When Sc2GeSb2Te7 [P-3m1, #164] (+2% (0001) biaxial strain, out-of-plane dimension fixed) is calculated with DFT-r2SCAN, the theoretical band gap E_g is 0.59 eV. When CdAlSbS [R3m, #160] is calculated with MACE-MPA-0+D3(BJ) (machine-learned potential), the polycrystalline shear modulus in the Voigt-Reuss-Hill approximation is 16.33 GPa, the Young's modulus (Voigt–Reuss–Hill average) is 44.45 GPa, the second-order elastic constant C11 is 72.68 GPa, the second-order elastic constant C12 is 40.02 GPa, the second-order elastic constant C13 is 38.48 GPa and the second-order elastic constant C33 is 105.3 GPa. We ran evGW0@r²SCAN on ordered MgS0.5Te0.5 [I-42d, #122] (under an applied pressure of 3 GPa) and found that its theoretical band gap E_g is 4.20 eV. We ran DFT-PBEsol on CaZnSi2N4 [I-4, #82] and found that its cell volume per atom is 11.2 A^3/atom. When EuRhSi [P4/nmm, #129] is calculated with DFT-r2SCAN, the cell volume per atom is 20.6 A^3/atom. We ran DFT-PBEsol on LaBN2 [R-3m, #166] and found that its static dielectric constant is 14.9. We ran DFT-r2SCAN on YCuS2 [P-421m, #113] and found that its electron band mass is 0.40 m₀. When Cd4PbSTe4 [R3m, #160] is calculated with DFT-HSE06, the theoretical E_g^dir is 1.195 eV and the directionally averaged hole effective mass (harmonic mean) is 0.385 m₀. When ordered TiSi0.25Ge0.75 [Cm, #8] is calculated with DFT-PBEsol, the bulk modulus B is 142 GPa. When CoSnSi [P21/m] is calculated with DFT-PBEsol, the bulk modulus B is 124 GPa. We ran DFT-PBEsol on InNiF6 [R-3, #148] (uniaxial strain ∥ [0001]: -1.5%) (remark: doubtful; without LO-TO splitting) and found that its highest phonon wavenumber at q = 0 (without LO–TO splitting) is 575 cm-1. We ran optPBE-vdW on Hf2S (dihafnium sulfide) [P63/mmc, #194] (uniaxial strain ∥ [11-20]: +2.4%) (remark: without LO-TO splitting) and found that its highest phonon wavenumber at q = 0 (without LO–TO splitting) is 303 cm-1. We ran SevenNet-l3i5 (machine-learned potential) on MgZn4Se2Te3 [I-4m2, #119] (uniaxial strain ∥ [001]: -1.2%) and found that its E_strained − E_unstrained is 0.341 meV atom⁻¹ and its tension-positive uniaxial stress is -0.318 GPa. We ran DFT-HSE06 on Sc2Ag2C [R-3m, #166] (remark: doubtful: it includes the strain energy of another functional's geometry) and found that its ΔE_f is -0.37 eV/atom. When BeCuF4 [P21/c, #14] is calculated with DFT-r2SCAN (remark: without LO-TO splitting), the highest phonon wavenumber at q = 0 (without LO–TO splitting) is 706 cm-1. When ordered Sc0.25Al0.75N [P3m1, #156] is calculated with DFT (LDA), the cell volume per atom is 11.1 A^3/atom. When ZnAlPSe [R3m, #160] is calculated with DFT-r2SCAN, the lattice constant a is 3.921 Å, the c-axis length is 19.33 Å, the density is 3.917 g/cm^3 and the average nearest-neighbour interatomic distance is 2.369 Å. When CoNi3Al8 [Pm-3m, #221] is calculated with EAM (force field), the bulk modulus B is 106 GPa. We ran DFT-PBEsol on MoTiSi3C5 [P3m1, #156] and found that its density of states within about 0.2 eV of the Fermi energy is 0.330 states/eV per atom. We ran DFT-PBEsol on SrCaMgPAs [Cmc21, #36] (under an applied pressure of 0.5 GPa) and found that its cell volume per atom is 25.0 A^3/atom. We ran DFT (LDA) on Ti3Se [R-3c] (remark: without LO-TO splitting) and found that its highest phonon wavenumber at q = 0 (without LO–TO splitting) is 377 cm-1. We ran vdW-DF2 on HfZrPt2Se4Te4 [Cm, #8] and found that its ΔE_f is -0.68 eV/atom. When Zn2GaAl2 [P-3m1] is calculated with DFT-HSE06 (remark: without LO-TO splitting), the highest phonon wavenumber at q = 0 (without LO–TO splitting) is 242 cm-1. When Ba2PdSe [R-3m, #166] is calculated with MACE-MPA-0 (machine-learned potential), the ΔE_f is -1.19 eV/atom.